When Sc2CuGa3 (space group P3m1) is calculated with PET-OMAD-S (machine-learned potential), the ΔE_f is -0.61 eV per atom.
We ran PET-MAD-S 1.6 (machine-learned potential) on MgPd6Ag5 (space group Cmmm) and found that its K_0 is 115 GPa.
We ran r²SCAN on C16N8H48Br3Cl (space group P1) and found that its m_e* is 1.09 m₀.
When NiSeO3 (space group Pnma) is calculated with r²SCAN (remark: not the ground state), the maximum local spin moment is 1.704 μ_B. In experiments on NiSeO3 (Pnma), the ordered moment is 2.11 μB (perovskite, for Ni, 2.3 K, neutron powder diffraction).